Simulation summary

compound & space group & functional & calculated smallest direct gap [eV] \\
\hline
NaSnPO5 & C2/c, monoclinic & DFT-HSE06 & 5.301 \\